Simulation summary

Calculations on Li3SeS2 (space group P4/mmm) (at 5 GPa) with r2SCAN yield a density of states N(E) averaged over approximately EF ± 0.2 eV of 0.257 states/eV per atom. Calculations on half-Heusler TiPtGe (space group F-43m) with PBE yield a calculated minimum direct energy gap of 1.751 eV. With AM05, we obtain for Ta3Mn3Sn2 (space group P-6m2) a net magnetic moment μ of 0.62 μB per atom. With PBEsol, we obtain for Mn2CoNiP2 (space group Pmn21) (+1.5% biaxial strain in the (001) plane) a net magnetic moment μ of 0.86 μB per atom.